{"formula": "Au-In-Sn compound Au4InSn2", "sg": "Pbam, #55", "xc": "r2SCAN", "remark": "doubtful", "density of states within about 0.4 eV of the Fermi level [states/eV per atom]": 0.292}
{"formula": "Sr-Ca-Al-Sn compound Sr3Ca2Al5Sn", "sg": "P-6m2, #187", "case": "neutral hydrogen interstitial, 33 atoms per supercell", "xc": "PBEsol+D3(BJ)", "density of states within about 0.4 eV of the Fermi level [states/eV per atom]": 0.453}
{"formula": "Ca-Ga-Al compound Ca2GaAl2", "sg": "C2/m, #12", "case": "neutral aluminum-site vacancy (4-fold site), 30 atoms per supercell", "xc": "HSE06", "density of states within about 0.4 eV of the Fermi level [states/eV per atom]": 0.388}
{"formula": "SrMg4La5", "sg": "P4/mmm", "case": "Zr substituting for La (8-fold site), 1 in 20", "xc": "HSE12s", "density of states within about 0.4 eV of the Fermi level [states/eV per atom]": 0.974}
{"formula": "Y6C2N", "sg": "C2/m, #12", "case": "neutral yttrium-site vacancy (next to 3 C), 36 atoms per supercell", "xc": "r2SCAN", "remark": "doubtful: the average over energy may be far from the value at the Fermi level itself, and can even change the other way", "density of states within about 0.4 eV of the Fermi level [states/eV per atom]": 0.689}
{"formula": "magnesium silicide Mg15Si", "sg": "P-6m2, #187", "case": "neutral magnesium-site vacancy (site 5 of 5), 48 atoms per supercell", "xc": "r2SCAN", "density of states within about 0.4 eV of the Fermi level [states/eV per atom]": 0.369}
{"formula": "tantalum tin selenide TaSnSe2", "sg": "P6_3/mmc, #194", "xc": "vdW-DF-cx", "remark": "doubtful", "density of states within about 0.4 eV of the Fermi level [states/eV per atom]": 0.414}
{"formula": "Sc6GeS5", "sg": "C2/m, #12", "case": "phosphorus dopant on a sulfur site (site 3 of 3), sublattice concentration 1/20", "xc": "LDA", "density of states within about 0.4 eV of the Fermi level [states/eV per atom]": 0.447}
{"formula": "AmOCl", "sg": "P4/nmm, #129", "case": "neutral chlorine-site vacancy, 24 atoms per supercell", "xc": "PBEsol", "remark": "doubtful", "density of states within about 0.4 eV of the Fermi level [states/eV per atom]": 1.397, "spin polarisation near the Fermi level [%]": 100}
{"formula": "Sn2Si5C6Ge", "sg": "Cm, #8", "case": "gallium dopant on a silicon site (site 2 of 5), x_Ga = 6.67%", "xc": "r2SCAN", "density of states within about 0.4 eV of the Fermi level [states/eV per atom]": 0.076}
{"formula": "Ti-Cu compound TiCu4", "sg": "I4/m, #87", "xc": "LDA", "density of states within about 0.4 eV of the Fermi level [states/eV per atom]": 0.581}
{"formula": "Hf-Pt-Ni compound HfPt2Ni", "sg": "P4/mmm, #123", "case": "gold dopant on a nickel site, x_Au = 12.5%", "xc": "r2SCAN", "density of states within about 0.4 eV of the Fermi level [states/eV per atom]": 0.392}
{"formula": "strontium gold germanide Sr2Au6Ge3", "sg": "P31m, #157", "case": "zinc dopant on a gold site (3-fold site), sublattice concentration 1/18", "xc": "HSE12s", "density of states within about 0.4 eV of the Fermi level [states/eV per atom]": 0.350}
{"formula": "Ca2IrCuN", "sg": "P4/mmm", "xc": "SG4", "density of states within about 0.4 eV of the Fermi level [states/eV per atom]": 0.370}
{"formula": "Ru2Ir9Ni", "sg": "P4/mmm", "case": "neutral Ni-on-Ru antisite, 48-atom cell", "xc": "PBEsol", "density of states within about 0.4 eV of the Fermi level [states/eV per atom]": 1.029}
{"formula": "TaNb2CN2", "sg": "P3m1", "case": "neutral Nb vacancy (site 1 of 4), 48-atom cell", "xc": "optB88-vdW", "density of states within about 0.4 eV of the Fermi level [states/eV per atom]": 0.323}
{"formula": "BaMoF6", "sg": "R-3", "case": "Cr substituting for Mo, 1 in 4", "xc": "vdW-DF", "density of states within about 0.4 eV of the Fermi level [states/eV per atom]": 0.494, "spin polarisation near the Fermi level [%]": 99.96, "net spin moment of the cell [μB]": 8, "largest spin moment on one atom [μB]": 2.426}
{"formula": "molybdenum platinum silicide Mo12PtSi3", "sg": "Pmmm, #47", "xc": "MGGAC", "density of states within about 0.4 eV of the Fermi level [states/eV per atom]": 0.499}
{"formula": "Rb2NbBr4I2", "sg": "I4/mmm, #139", "case": "neutral iodine-site vacancy, 36 atoms per supercell", "xc": "r2SCAN", "remark": "doubtful: a missing or small moment may come from starting with too little spin, or none", "density of states within about 0.4 eV of the Fermi level [states/eV per atom]": 0.821}
{"formula": "Ti2Co2Ni2GaAl", "sg": "P-4m2", "case": "neutral Ti vacancy (site 2 of 2), 32-atom cell", "xc": "r2SCAN", "density of states within about 0.4 eV of the Fermi level [states/eV per atom]": 0.351, "spin polarisation near the Fermi level [%]": 58.46, "net spin moment of the cell [μB]": 12, "largest spin moment on one atom [μB]": 1.365}
{"formula": "La3HfSb5", "sg": "P63/mcm", "xc": "HISS", "density of states within about 0.4 eV of the Fermi level [states/eV per atom]": 0.239}
{"formula": "strontium nickel silicide SrNi3Si2", "sg": "P6_3/mmc, #194", "xc": "WC", "density of states within about 0.4 eV of the Fermi level [states/eV per atom]": 0.500}
{"formula": "cobalt zirconium silicide Co2ZrSi2", "sg": "I4/mmm, #139", "case": "strontium dopant on a zirconium site, sublattice concentration 1/5", "xc": "HSE06", "density of states within about 0.4 eV of the Fermi level [states/eV per atom]": 0.279}
{"formula": "Ba-Ag-In compound BaAgIn6", "sg": "P4/mmm, #123", "xc": "HSE06", "density of states within about 0.4 eV of the Fermi level [states/eV per atom]": 0.290}